{"formula": "orthorhombic NiSi", "sg": "Pnma", "case": "self-supporting film (orientation (010), thickness 0.5 nm), 3 monolayers, 300 K, transport along [100]", "xc": "RPBE on rescaled r2SCAN geometries", "remark": "not checked against measurements", "ballistic conductance per width (Fermi level shifted by -0.2 eV) [G₀/nm]": 4.28, "ballistic conductance per width (Fermi level shifted by -0.1 eV) [G₀/nm]": 3.73, "ballistic conductance per width (Fermi level shifted by +0.1 eV) [G₀/nm]": 4.18, "ballistic conductance per width (Fermi level shifted by +0.2 eV) [G₀/nm]": 4.91}
{"formula": "cubic RuAl", "sg": "Pm-3m", "case": "self-supporting film (orientation (100), thickness 0.45 nm), 3 atomic layers, Al-terminated on both sides, T = 300 K, transport along [010]", "xc": "r²SCAN", "remark": "not checked against measurements; magnetic here, unlike the bulk, perhaps spuriously", "ballistic conductance per width [G₀/nm]": 3.58, "ballistic conductance per cross-sectional area [×10¹⁵ S/m²]": 0.620, "ratio to the bulk's ballistic conductance per area": 0.489, "ratio to the bulk's conductivity (at the same constant relaxation time)": 0.367, "share of the ballistic conductance in the majority spin channel [%]": 72}
{"formula": "cubic Rh", "sg": "Fm-3m", "case": "self-supporting film (orientation (100), thickness 0.38 nm), 2 monolayers, 300 K, transport along [011]", "xc": "PBEsol on rescaled r2SCAN geometries", "remark": "not checked against measurements; functionals differ widely on its moments", "ballistic conductance per width [G₀/nm]": 12.0, "ballistic conductance per cross-sectional area [×10¹⁵ S/m²]": 2.46, "ratio to the bulk's ballistic conductance per area": 1.06, "ratio to the bulk's conductivity (at the same constant relaxation time)": 0.695, "share of the ballistic conductance in the majority spin channel [%]": 46}
{"formula": "cubic Ir", "sg": "Fm-3m", "case": "self-supporting film (orientation (111), thickness 1.78 nm), 8 atomic planes, ordered array of 7.8 O adatoms per nm² on the upper surface, at 300 K, current flow in the [10-1] direction", "xc": "RPBE on rescaled r2SCAN geometries", "remark": "not checked against measurements", "ballistic conductance per width [G₀/nm]": 31.5, "ballistic conductance per cross-sectional area [×10¹⁵ S/m²]": 1.36, "ratio to the bulk's ballistic conductance per area": 0.681, "ratio to the bulk's conductivity (at the same constant relaxation time)": 0.474, "ratio to the clean film's ballistic conductance (along the same crystal direction)": 0.802}
{"formula": "orthorhombic IrSi", "sg": "Pnma", "case": "self-supporting film (orientation (100), thickness 0.83 nm), 9 atomic planes, Si termination top and bottom, bulk-truncated d12(Si–Ir) = 1.00 Å, 300 K, I ∥ [001]", "xc": "r²SCAN", "remark": "not checked against measurements", "ballistic conductance per width [G₀/nm]": 5.90, "ballistic conductance per cross-sectional area [×10¹⁵ S/m²]": 0.549, "ratio to the bulk's ballistic conductance per area": 1.73, "ratio to the bulk's conductivity (at the same constant relaxation time)": 1.62}
{"formula": "MoP", "sg": "P-6m2", "case": "free-standing 1.12 nm thick (10-10) film, 8 atomic layers, unlike faces with the top one P-terminated, with 9.7 Cl atoms/nm² adsorbed in an ordered layer on the top face, 300 K, current along [0001]", "xc": "PBEsol on rescaled r2SCAN geometries", "remark": "not checked against measurements; the adsorbed atoms are so close that they probably repel and overlap", "ballistic conductance per width [G₀/nm]": 7.47, "ballistic conductance per cross-sectional area [×10¹⁵ S/m²]": 0.520, "ratio to the bulk's ballistic conductance per area": 0.686, "ratio to the bulk's conductivity (at the same constant relaxation time)": 0.392, "ratio to the clean film's ballistic conductance (along the same crystal direction)": 0.847}
{"formula": "cubic W", "sg": "Im-3m", "case": "self-supporting film (orientation (100), thickness 3.01 nm), 19 monolayers, 300 K, transport along [001]", "xc": "PBEsol + non-self-consistent spin-orbit coupling on rescaled r2SCAN geometries", "remark": "not checked against measurements", "ballistic conductance per width [G₀/nm]": 22.9, "ballistic conductance per cross-sectional area [×10¹⁵ S/m²]": 0.591, "ratio to the bulk's ballistic conductance per area": 0.664, "ratio to the bulk's conductivity (at the same constant relaxation time)": 0.376}
{"formula": "hexagonal Ru", "sg": "P63/mmc", "case": "self-supporting film (orientation (11-20), thickness 1.76 nm), 13 monolayers, 300 K, transport along [0001]", "xc": "r²SCAN", "remark": "not checked against measurements; magnetic here, unlike the bulk, perhaps spuriously; functionals differ widely on its moments", "ballistic conductance per width [G₀/nm]": 24.6, "ballistic conductance per cross-sectional area [×10¹⁵ S/m²]": 1.08, "ratio to the bulk's ballistic conductance per area": 0.644, "ratio to the bulk's conductivity (at the same constant relaxation time)": 0.414, "share of the ballistic conductance in the majority spin channel [%]": 49}
{"formula": "Ru2Si", "sg": "Pnma", "case": "free-standing 0.62 nm thick (001) film, 10 atomic layers, both faces Si-terminated and cut 0.24 Å above the next Ru layer, 300 K, current along [100]", "xc": "PBEsol + non-self-consistent spin-orbit coupling on rescaled r2SCAN geometries", "remark": "not checked against measurements", "ballistic conductance per width (Fermi level shifted by -0.2 eV) [G₀/nm]": 4.26, "ballistic conductance per width (Fermi level shifted by -0.1 eV) [G₀/nm]": 4.20, "ballistic conductance per width (Fermi level shifted by +0.1 eV) [G₀/nm]": 5.91, "ballistic conductance per width (Fermi level shifted by +0.2 eV) [G₀/nm]": 5.89}
{"formula": "cubic Mo", "sg": "Im-3m", "case": "self-supporting film (orientation (111), thickness 0.91 nm), 10 monolayers, 300 K, transport along [10-1]", "xc": "r²SCAN", "remark": "not checked against measurements", "ballistic conductance per width (Fermi level shifted by -0.2 eV) [G₀/nm]": 8.12, "ballistic conductance per width (Fermi level shifted by -0.1 eV) [G₀/nm]": 6.47, "ballistic conductance per width (Fermi level shifted by +0.1 eV) [G₀/nm]": 6.98, "ballistic conductance per width (Fermi level shifted by +0.2 eV) [G₀/nm]": 6.29}
{"formula": "TiN", "sg": "Fm-3m", "case": "free-standing 0.64 nm thick (100) film, 3 atomic layers, with 5.6 Cl atoms/nm² adsorbed in an ordered layer on the top face, 300 K, current along [011]", "xc": "RPBE on rescaled r2SCAN geometries", "remark": "not checked against measurements", "ballistic conductance per width (Fermi level shifted by -0.2 eV) [G₀/nm]": 7.03, "ballistic conductance per width (Fermi level shifted by -0.1 eV) [G₀/nm]": 7.09, "ballistic conductance per width (Fermi level shifted by +0.1 eV) [G₀/nm]": 7.58, "ballistic conductance per width (Fermi level shifted by +0.2 eV) [G₀/nm]": 8.86}
{"formula": "NiSi2", "sg": "Fm-3m", "case": "free-standing 0.31 nm thick (111) film, 3 atomic layers, both faces Si-terminated and cut 0.78 Å above the next Ni layer, 300 K, current along [1-21]", "xc": "r²SCAN", "remark": "not checked against measurements", "ballistic conductance per width (Fermi level shifted by -0.2 eV) [G₀/nm]": 2.73, "ballistic conductance per width (Fermi level shifted by -0.1 eV) [G₀/nm]": 3.53, "ballistic conductance per width (Fermi level shifted by +0.1 eV) [G₀/nm]": 4.47, "ballistic conductance per width (Fermi level shifted by +0.2 eV) [G₀/nm]": 4.41}
{"formula": "orthorhombic TiSi", "sg": "Pnma", "case": "self-supporting film (orientation (010), thickness 1.09 nm), 6 monolayers, 300 K, transport along [001]", "xc": "r²SCAN", "remark": "not checked against measurements", "ballistic conductance per width [G₀/nm]": 3.68, "ballistic conductance per cross-sectional area [×10¹⁵ S/m²]": 0.261, "ratio to the bulk's ballistic conductance per area": 1.13, "ratio to the bulk's conductivity (at the same constant relaxation time)": 0.591}
{"formula": "cubic Cu", "sg": "Fm-3m", "case": "self-supporting film (orientation (100), thickness 1.07 nm), 6 atomic planes, ordered array of 7.8 O adatoms per nm² on the upper surface, at 300 K, current flow in the [001] direction", "xc": "RPBE on rescaled r2SCAN geometries", "remark": "not checked against measurements", "ballistic conductance per width (Fermi level shifted by -0.2 eV) [G₀/nm]": 9.76, "ballistic conductance per width (Fermi level shifted by -0.1 eV) [G₀/nm]": 10.2, "ballistic conductance per width (Fermi level shifted by +0.1 eV) [G₀/nm]": 10.5, "ballistic conductance per width (Fermi level shifted by +0.2 eV) [G₀/nm]": 9.89}
{"formula": "tetragonal MoSi2", "sg": "I4/mmm", "case": "self-supporting film (orientation (110), thickness 0.91 nm), 4 monolayers, 300 K, transport along [1-10]", "xc": "RPBE on rescaled r2SCAN geometries", "remark": "not checked against measurements", "ballistic conductance per width (Fermi level shifted by -0.2 eV) [G₀/nm]": 5.73, "ballistic conductance per width (Fermi level shifted by -0.1 eV) [G₀/nm]": 5.69, "ballistic conductance per width (Fermi level shifted by +0.1 eV) [G₀/nm]": 5.46, "ballistic conductance per width (Fermi level shifted by +0.2 eV) [G₀/nm]": 6.32}
{"formula": "cubic NiAl", "sg": "Pm-3m", "case": "self-supporting film (orientation (110), thickness 1.82 nm), 9 atomic planes, ordered array of 8.6 F adatoms per nm² on the upper surface, at 300 K, current flow in the [001] direction", "xc": "r²SCAN", "remark": "not checked against measurements", "ballistic conductance per width [G₀/nm]": 20.4, "ballistic conductance per cross-sectional area [×10¹⁵ S/m²]": 0.866, "ratio to the bulk's ballistic conductance per area": 0.877, "ratio to the bulk's conductivity (at the same constant relaxation time)": 0.659, "ratio to the clean film's ballistic conductance (along the same crystal direction)": 0.888}
{"formula": "cubic Al", "sg": "Fm-3m", "case": "self-supporting film (orientation (110), thickness 0.42 nm), 3 monolayers, 300 K, transport along [1-10]", "xc": "r²SCAN", "remark": "not checked against measurements", "ballistic conductance per width [G₀/nm]": 9.03, "ballistic conductance per cross-sectional area [×10¹⁵ S/m²]": 1.65, "ratio to the bulk's ballistic conductance per area": 1.20, "ratio to the bulk's conductivity (at the same constant relaxation time)": 1.04}
{"formula": "cubic Al3Sc", "sg": "Pm-3m", "case": "self-supporting film (orientation (111), thickness 0.94 nm), 4 monolayers, 300 K, transport along [1-21]", "xc": "PBEsol on rescaled r2SCAN geometries", "remark": "not checked against measurements", "ballistic conductance per width (Fermi level shifted by -0.2 eV) [G₀/nm]": 4.79, "ballistic conductance per width (Fermi level shifted by -0.1 eV) [G₀/nm]": 5.55, "ballistic conductance per width (Fermi level shifted by +0.1 eV) [G₀/nm]": 5.36, "ballistic conductance per width (Fermi level shifted by +0.2 eV) [G₀/nm]": 4.72}
{"formula": "cubic CoSi2", "sg": "Fm-3m", "case": "self-supporting film (orientation (111), thickness 3.07 nm), 30-atomic-layer slab, both surfaces Si-terminated, unrelaxed spacing of 0.77 Å to the subsurface Co layer, ordered O adlayer (8.2 atoms/nm²) on the top surface, T = 300 K, transport along [10-1]", "xc": "RPBE on rescaled r2SCAN geometries", "remark": "not checked against measurements", "ballistic conductance per width [G₀/nm]": 29.0, "ballistic conductance per cross-sectional area [×10¹⁵ S/m²]": 0.724, "ratio to the bulk's ballistic conductance per area": 0.924, "ratio to the bulk's conductivity (at the same constant relaxation time)": 0.726, "ratio to the clean film's ballistic conductance (along the same crystal direction)": 0.987}
{"formula": "Au", "sg": "Fm-3m", "case": "free-standing 1.91 nm thick (111) film, 8 atomic layers, 300 K, current along [10-1]", "xc": "RPBE on rescaled r2SCAN geometries", "remark": "not checked against measurements", "ballistic conductance per width [G₀/nm]": 21.7, "ballistic conductance per cross-sectional area [×10¹⁵ S/m²]": 0.865, "ratio to the bulk's ballistic conductance per area": 0.992, "ratio to the bulk's conductivity (at the same constant relaxation time)": 0.964}
{"formula": "Pt", "sg": "Fm-3m", "case": "free-standing 4.98 nm thick (111) film, 22 atomic layers, 300 K, current along [1-21]", "xc": "PBEsol + non-self-consistent spin-orbit coupling", "remark": "not checked against measurements", "ballistic conductance per width (Fermi level shifted by -0.2 eV) [G₀/nm]": 104, "ballistic conductance per width (Fermi level shifted by -0.1 eV) [G₀/nm]": 105, "ballistic conductance per width (Fermi level shifted by +0.1 eV) [G₀/nm]": 83.0, "ballistic conductance per width (Fermi level shifted by +0.2 eV) [G₀/nm]": 74.2}
{"formula": "cubic Nb", "sg": "Im-3m", "case": "self-supporting film (orientation (110), thickness 3.05 nm), 13 monolayers, 300 K, transport along [001]", "xc": "r²SCAN", "remark": "not checked against measurements", "ballistic conductance per width [G₀/nm]": 67.9, "ballistic conductance per cross-sectional area [×10¹⁵ S/m²]": 1.72, "ratio to the bulk's ballistic conductance per area": 0.903, "ratio to the bulk's conductivity (at the same constant relaxation time)": 0.822}
{"formula": "cubic RuSi", "sg": "Pm-3m", "case": "self-supporting film (orientation (110), thickness 1.24 nm), 6 monolayers, 300 K, transport along [001]", "xc": "RPBE on rescaled r2SCAN geometries", "remark": "not checked against measurements", "ballistic conductance per width (Fermi level shifted by -0.2 eV) [G₀/nm]": 12.4, "ballistic conductance per width (Fermi level shifted by -0.1 eV) [G₀/nm]": 12.1, "ballistic conductance per width (Fermi level shifted by +0.1 eV) [G₀/nm]": 11.2, "ballistic conductance per width (Fermi level shifted by +0.2 eV) [G₀/nm]": 10.8}
{"formula": "orthorhombic Ni2Si", "sg": "Pnma", "case": "self-supporting film (orientation (001), thickness 0.7 nm), 12 atomic planes, Ni termination top and bottom, bulk-truncated d12(Ni–Si) = 0.64 Å, 300 K, I ∥ [100]", "xc": "PBEsol on rescaled r2SCAN geometries", "remark": "not checked against measurements", "ballistic conductance per width [G₀/nm]": 6.21, "ballistic conductance per cross-sectional area [×10¹⁵ S/m²]": 0.688, "ratio to the bulk's ballistic conductance per area": 1.00, "ratio to the bulk's conductivity (at the same constant relaxation time)": 0.959}
{"formula": "cubic RhSi", "sg": "P213", "case": "self-supporting film (orientation (111), thickness 1.08 nm), Rh-terminated upper face with the next Si layer 0.81 Å below the cut, dissimilar lower face, 16 atomic layers, I ∥ [10-1] at 300 K", "xc": "RPBE on rescaled r2SCAN geometries", "remark": "not checked against measurements", "ballistic conductance per width [G₀/nm]": 2.86, "ballistic conductance per cross-sectional area [×10¹⁵ S/m²]": 0.203, "ratio to the bulk's ballistic conductance per area": 1.95, "ratio to the bulk's conductivity (at the same constant relaxation time)": 0.937}
{"formula": "cubic Ta", "sg": "Im-3m", "case": "self-supporting film (orientation (110), thickness 0.23 nm), thickness 1 ML, temperature 300 K, current direction [001]", "xc": "PBEsol on rescaled r2SCAN geometries", "remark": "not checked against measurements", "ballistic conductance per width (Fermi level shifted by -0.2 eV) [G₀/nm]": 8.30, "ballistic conductance per width (Fermi level shifted by -0.1 eV) [G₀/nm]": 8.09, "ballistic conductance per width (Fermi level shifted by +0.1 eV) [G₀/nm]": 8.09, "ballistic conductance per width (Fermi level shifted by +0.2 eV) [G₀/nm]": 8.08}
{"formula": "hexagonal TaN", "sg": "P-6m2", "case": "self-supporting film (orientation (11-20), thickness 0.73 nm), 5 monolayers, 300 K, transport along [0001]", "xc": "RPBE on rescaled r2SCAN geometries", "remark": "not checked against measurements; functionals differ widely on its moments; very sensitive to the Fermi level", "ballistic conductance per width [G₀/nm]": 4.83, "ballistic conductance per cross-sectional area [×10¹⁵ S/m²]": 0.505, "ratio to the bulk's ballistic conductance per area": 18.0, "ratio to the bulk's conductivity (at the same constant relaxation time)": 18.9, "share of the ballistic conductance in the better-conducting spin channel [%]": 50}
{"formula": "hexagonal Pd2Si", "sg": "P-62m", "case": "self-supporting film (orientation (0001), thickness 0.19 nm), 1 atomic layer, both faces Pd/Si-terminated and cut 1.75 Å above the next Pd/Si layer, 300 K, current along [11-20]", "xc": "r²SCAN", "remark": "not checked against measurements", "ballistic conductance per width (Fermi level shifted by -0.2 eV) [G₀/nm]": 2.78, "ballistic conductance per width (Fermi level shifted by -0.1 eV) [G₀/nm]": 2.90, "ballistic conductance per width (Fermi level shifted by +0.1 eV) [G₀/nm]": 3.40, "ballistic conductance per width (Fermi level shifted by +0.2 eV) [G₀/nm]": 4.06}
{"formula": "tetragonal CuAl2", "sg": "I4/mcm", "case": "self-supporting film (orientation (110), thickness 3.96 nm), 37 atomic planes, both surfaces truncated at the Al plane 1.35 Å above the next Al plane, current in the [001] direction at 300 K", "xc": "PBEsol on rescaled r2SCAN geometries", "remark": "not checked against measurements", "ballistic conductance per width (Fermi level shifted by -0.2 eV) [G₀/nm]": 42.1, "ballistic conductance per width (Fermi level shifted by -0.1 eV) [G₀/nm]": 43.4, "ballistic conductance per width (Fermi level shifted by +0.1 eV) [G₀/nm]": 45.0, "ballistic conductance per width (Fermi level shifted by +0.2 eV) [G₀/nm]": 44.7}
{"formula": "cubic PtAl", "sg": "P213", "case": "self-supporting film (orientation (100), thickness 0.49 nm), 4 atomic layers, both surfaces Al/Pt-terminated and cut 0.92 Å above the next Al/Pt plane, T = 300 K, transport along the higher-conductivity in-plane <100> direction", "xc": "PBEsol on rescaled r2SCAN geometries", "remark": "not checked against measurements", "ballistic conductance per width [G₀/nm]": 4.33, "ballistic conductance per cross-sectional area [×10¹⁵ S/m²]": 0.688, "ratio to the bulk's ballistic conductance per area": 3.30, "ratio to the bulk's conductivity (at the same constant relaxation time)": 3.94}
{"formula": "cubic RhAl", "sg": "Pm-3m", "case": "self-supporting film (orientation (100), thickness 0.74 nm), 5 atomic layers, Al-terminated on both sides, T = 300 K, transport along [011]", "xc": "PBEsol + non-self-consistent spin-orbit coupling on rescaled r2SCAN geometries", "remark": "not checked against measurements; functionals differ widely on its moments; run without spin, though it may be magnetic", "ballistic conductance per width [G₀/nm]": 7.19, "ballistic conductance per cross-sectional area [×10¹⁵ S/m²]": 0.749, "ratio to the bulk's ballistic conductance per area": 1.78, "ratio to the bulk's conductivity (at the same constant relaxation time)": 0.917}
{"formula": "hexagonal Os", "sg": "P63/mmc", "case": "self-supporting film (orientation (0001), thickness 0.65 nm), 3 monolayers, 300 K, transport along [1-100]", "xc": "PBEsol + non-self-consistent spin-orbit coupling on rescaled r2SCAN geometries", "remark": "not checked against measurements", "ballistic conductance per width [G₀/nm]": 12.0, "ballistic conductance per cross-sectional area [×10¹⁵ S/m²]": 1.45, "ratio to the bulk's ballistic conductance per area": 1.32, "ratio to the bulk's conductivity (at the same constant relaxation time)": 1.10}